Computed values

rev-vdW-DF2 gives MoS2 (6 layers, AbA CaC AbA CaC AbA BcB) (anion positions in capital letters, lowest atomic plane first) (remark: not checked against measurements) a spacing between the facing atomic planes of layers 1 and 2 (from the bottom) of 3.017 Å, a spacing between the facing atomic planes of layers 2 and 3 (from the bottom) of 3.016 Å, a spacing between the facing atomic planes of layers 3 and 4 (from the bottom) of 3.015 Å, a spacing between the facing atomic planes of layers 4 and 5 (from the bottom) of 3.016 Å and a spacing between the facing atomic planes of layers 5 and 6 (from the bottom) of 3.016 Å.
LDA gives 6-layer WS2 stacked AbA BcB CaC BcB AbA BcB from bottom to top (anion positions in capital letters, lowest atomic plane first) (remark: not checked against measurements) a spacing between the facing atomic planes of layers 1 and 2 (from the bottom) of 2.934 Å, a spacing between the facing atomic planes of layers 2 and 3 (from the bottom) of 2.941 Å, a spacing between the facing atomic planes of layers 3 and 4 (from the bottom) of 2.942 Å, a spacing between the facing atomic planes of layers 4 and 5 (from the bottom) of 2.943 Å and a spacing between the facing atomic planes of layers 5 and 6 (from the bottom) of 2.936 Å.